rhombohedral LaBi<sub>2</sub>FeO<sub>6</sub> (space group R3) (at 20 GPa) was studied in BLYP, where its net magnetization equals 0.50 μB/atom.